{"compound": "ordered CdS0.2Te0.8", "space_group": "R3m, no. 160", "system": "(11-20) slab, 6.9 Å thick film", "method": "DFT (PBE)", "CBM depth below vacuum [eV]": 3.94}
{"compound": "trigonal SbI3", "system": "freestanding sheet, 2L", "method": "r2SCAN meta-GGA", "CBM depth below vacuum [eV]": 3.87}
{"compound": "tetragonal rutile SnO2", "system": "(100) slab, 9.7 Å thick film", "method": "HSE06@PBE", "CBM depth below vacuum [eV]": 6.45, "experiment": "SnO2 (P42/mnm): electron affinity = 4.8 eV"}
{"compound": "wurtzite InSb", "space_group": "P63mc, no. 186", "system": "(10-10) slab, 15.7 Å thick film", "method": "DFT-LDA", "CBM depth below vacuum [eV]": 4.30, "experiment": "InSb (cubic, F-43m): electron affinity = 4.59 eV"}
{"compound": "CdHgSSe", "space_group": "R3m", "system": "(11-20) surface, 4.2 Å film", "method": "DFT (PBEsol)", "CBM depth below vacuum [eV]": 4.10}
{"compound": "M'-YTaO4", "space_group": "P2/c", "system": "(010) surface, 10.8 Å film", "method": "DFT (PBE)", "CBM depth below vacuum [eV]": 3.35}
{"compound": "MgCdI4", "space_group": "C2/m", "system": "sheet, 1 layer", "method": "DFT-LDA", "CBM depth below vacuum [eV]": 4.35}
{"compound": "beta-Y2Si2O7", "space_group": "C2/m", "system": "(110) surface, 16.1 Å film", "method": "DFT (PBEsol)", "CBM depth below vacuum [eV]": 2.11}
{"compound": "MgSiSb2", "space_group": "Pna21, no. 33", "system": "(010) slab, 13.5 Å thick film", "method": "r2SCAN meta-GGA", "CBM depth below vacuum [eV]": 4.14}
{"compound": "Ge5SiAsP5", "space_group": "Cm, no. 8", "system": "freestanding sheet, 1-layer-thick film", "method": "PBE+D3(BJ)", "remark": "doubtful", "CBM depth below vacuum [eV]": 4.08}
{"compound": "α-MgCl2", "system": "freestanding sheet, 1-layer-thick film", "method": "PBE+D3(BJ)", "CBM depth below vacuum [eV]": 2.14}
{"compound": "In3PAsSb", "space_group": "Imm2, no. 44", "system": "(100) slab, 11.1 Å thick film", "method": "DFT (PBE)", "CBM depth below vacuum [eV]": 4.22}